Simulation summary

## Ba3Pt7Cu2 (R-3m), neutral Cu vacancy, 36-atom cell
PBEsol results
D(E) averaged from about 0.4 eV below to about 0.4 eV above E_F: 0.446 states/eV per atom

## tetragonal Mn-Ga compound Mn2Ga3(1 1 0) surface (P4/m), d_slab = 8.5 Å
HSE06 results
net spin moment: 1.6 μB per atom

## Rh-Ni-Zn compound Rh4NiZn, (100) film, slab thickness of about 13 Å, indexed in the ordered cell, Ni atoms nearest the surface replaced with Fe
HSE12s results
D(E) averaged from about 0.2 eV below to about 0.2 eV above E_F: 0.433 states/eV per atom
spin polarization around the Fermi energy: -41.74 %
maximum local spin moment: 3.724 μB

## tetragonal La4AsTe3 (I4/mmm)
PBEsol+D3(BJ) results
remark: doubtful: it includes the strain energy of another functional's geometry
ΔE_f: -1.5 eV atom⁻¹